Calculated properties

Calculations on a (001) slab of ZrHfS6 (Pm) (terminated by 2 S, with Hf beneath, from the bulk band edges) with HSE yield a VBM depth below vacuum of 6.7 eV.
Calculations on a (001) slab of NiMg7O8 (P4/mmm) (Mg2O2-terminated, with MgNiO2 beneath, from the bulk band edges) with r2SCAN+U yield a VBM depth below vacuum of 5.1 eV.
With r²SCAN, we obtain for a (101) slab of TaBa2O5 (Pnma) (terminated by 2 O, with Ba beneath, from the bulk band edges) a VBM depth below vacuum of 5.5 eV.
With r²SCAN, we obtain for the (110) surface of TeO2 (Ima2) (ending in O over Te, from the bulk band edges) a VBM depth below vacuum of 6.4 eV.
With HSE, we obtain for a (001) slab of Ta2Zn3O8 (C2/c) (terminated by half a plane of Zn, with O, O, Ta, 2 O, Zn, 2 O, Ta, O, O, 2 Zn and O beneath, from the bulk band edges) a VBM depth below vacuum of 8.6 eV.
With r2SCAN+U, we obtain for a (011) slab of Mn3(PO4)2 (manganese(II) phosphate) (P2_1/c) (terminated by half a plane of O, with Mn, half a plane of O and P beneath, from the bulk band edges) a VBM depth below vacuum of 6.4 eV.
With HSE, we obtain for the (11-20) surface of MnIn2SnO6 (R3) (ending in O over 2 O, from the bulk band edges) a VBM depth below vacuum of 6.5 eV.
With r²SCAN, we obtain for a (210) slab of RbBa2N15 (P2/c) (terminated by 3 N, with 2 N, 3 N and RbBa2N3 beneath, from the bulk band edges) a VBM depth below vacuum of 6.0 eV.